Compound, Symmetry, Theory, Bulk modulus B [GPa]
CoSbO4, P-421m, r2SCAN+U, 212
As3Ge2LiO12, No. 167, r2SCAN+rVV10, 115
ordered CaHf0.5Ti0.5O3, No. 14, DFT-r2SCAN, 180
ordered MgTe0.25Se0.75, No. 221, r2SCAN+rVV10, 63